{"compound": "ScAuZn", "space_group": "Cmcm", "method": "PBEsol", "formation energy [eV per atom]": -0.64}
{"compound": "Ba₂PSbTe₆", "space_group": "Fm3̄m", "method": "revPBE+D3(BJ)", "remark": "doubtful: it includes the strain energy of another functional's geometry", "formation energy [eV per atom]": -0.50}
{"compound": "Hf3Te4", "space_group": "R-3m", "method": "rev-vdW-DF2", "remark": "doubtful: it includes the strain energy of another functional's geometry", "formation energy [eV per atom]": -0.52}
{"compound": "Y₃AlIn₂N₆", "space_group": "P31m", "method": "PBE", "remark": "doubtful: it includes the strain energy of another functional's geometry", "formation energy [eV per atom]": -1.08}
{"compound": "KScHf₂O₆", "space_group": "Amm2", "method": "LAK", "remark": "doubtful: it includes the strain energy of another functional's geometry", "formation energy [eV per atom]": -3.48}
{"compound": "PtMn", "space_group": "P4/mmm", "method": "SevenNet-l3i5 (machine-learned potential)", "remark": "not the ground state", "formation energy [eV per atom]": -0.39}
{"compound": "ZrTaSi₂", "space_group": "Pmmm", "method": "LAK", "remark": "doubtful: it includes the strain energy of another functional's geometry", "formation energy [eV per atom]": -0.26}
{"compound": "Ga₄Sb₃Bi", "space_group": "Cm", "method": "LAK", "remark": "doubtful: it includes the strain energy of another functional's geometry", "formation energy [eV per atom]": -0.19}
{"compound": "GeBi₄Te₇", "space_group": "P3̄m1", "expt.": "formation enthalpy = -191 kJ/mol", "method": "SCAN", "remark": "doubtful: it includes the strain energy of another functional's geometry", "formation energy [eV per atom]": -0.14}
{"compound": "PtSe", "space_group": "P4₂/m", "method": "vdW-DF-cx", "remark": "doubtful: it includes the strain energy of another functional's geometry", "formation energy [eV per atom]": -0.24}
{"compound": "LuIn₃O₆", "space_group": "R3", "method": "SevenNet-0+D3(BJ) (machine-learned potential)", "formation energy [eV per atom]": -2.20}
{"compound": "La2NiScO6", "space_group": "P4/mmm", "method": "PBEsol", "formation energy [eV per atom]": -2.86}